Al_Ga (next to 8 Ga, 2 La and 2 Sc) in LaScGa₆ (space group P4/mmm) (1 in 24) was studied in PET-OMat-S (machine-learned potential), where its substitution energy equals 0.12 eV.